First-principles data

- (111) face of bare iridium, ordered monolayer of the alkyne C10H18 (R-C≡CH → RCC* + ½ H2, R = octyl), molecules packed at 5.24 per nm², 1 to a cell: rev-vdW-DF2 (remark: not checked against measurements; a thicker slab probably binds a little more strongly) grafting energy per molecule from the vapour onto the ungrafted surface (favourable when negative) -2.04 eV, area-normalized reaction energy with respect to the uncoated substrate and the vapor (negative values favorable) -10.7 eV/nm²
- adsorbate-free GaN(10-10), ordered monolayer of the thiol C10H5F17S (R-SH → RS* + H*, R = 1H,1H,2H,2H-perfluorodecyl, H* on a surface anion), molecules packed at 3.04 per nm², 1 to a cell: r2SCAN+rVV10 on rev-vdW-DF2 geometries (remark: not checked against measurements) grafting energy per molecule from the vapour onto the ungrafted surface (favourable when negative) -3.72 eV
- bare rutile TiO2(110), ordered monolayer of the sulfonic acid C12H26O3S (R-SO3H → RSO3* + H*, R = dodecyl, H* on a surface anion), 3.49 molecules per nm², 2 per cell: r2SCAN+rVV10 on rev-vdW-DF2 geometries (remark: not checked against measurements; sensitive to the slab's thickness) grafting energy per molecule from the vapour onto the ungrafted surface (favourable when negative) -3.11 eV
- adsorbate-free TiC(100), ordered monolayer of the phosphonic acid C6H7O3P (R-PO(OH)2 → RPO3H* + ½ H2, R = phenyl), molecules packed at 4.29 per nm², 2 to a cell: BEEF-vdW on rev-vdW-DF2 geometries (remark: not checked against measurements) grafting energy per molecule from the vapour onto the ungrafted surface (favourable when negative) -1.47 eV, work function of the bare surface 4.65 eV
- uncoated rutile-phase GeO2(110), ordered monolayer of the sulfonic acid C6H6O3S (R-SO3H → RSO3* + H*, R = phenyl, H* on a surface anion), molecules packed at 4.2 per nm², 3 to a cell: optB88-vdW on rev-vdW-DF2 geometries (remark: not checked against measurements; sensitive to the slab's thickness; not every molecule is bonded to the surface; protons moved, so the layer isn't quite the equation's product) grafting energy per molecule from the vapour onto the ungrafted surface (favourable when negative) -2.23 eV
- 4H-SiC(0001) slab whose top Si atoms each carry one OH, ordered monolayer of the aminosilane C16H34F3NSi (O-H* + R-SiMe2(NMe2) → O-SiMe2R* + HNMe2, R = 12,12,12-trifluorododecyl), molecules packed at 2.04 per nm², 1 to a cell: r2SCAN+rVV10 on rev-vdW-DF2 geometries (remark: not checked against measurements; on the hexagonally stacked one of this polytype's two terraces; the reference surface relaxed to a lower form) grafting energy per molecule from the vapour onto the ungrafted surface (favourable when negative) -1.10 eV
- (111) face of bare rhodium, ordered monolayer of the carboxylic acid C12H24O2 (R-COOH → RCOO* + ½ H2, R = undecyl), molecules packed at 4.02 per nm², 1 to a cell: rev-vdW-DF2 (remark: not checked against measurements) grafting energy per molecule from the vapour onto the ungrafted surface (favourable when negative) -1.70 eV, area-normalized reaction energy with respect to the uncoated substrate and the vapor (negative values favorable) -6.8 eV/nm², work function of the bare surface 5.47 eV
- bare Nb(110), ordered monolayer of the thiol C10H5F17S (R-SH → RS* + ½ H2, R = 1H,1H,2H,2H-perfluorodecyl), 3.72 molecules per nm², 2 per cell: rev-vdW-DF2 (remark: not checked against measurements) grafting energy per molecule from the vapour onto the ungrafted surface (favourable when negative) -3.32 eV, area-normalized reaction energy with respect to the uncoated substrate and the vapor (negative values favorable) -12.4 eV/nm², work function of the bare surface 4.68 eV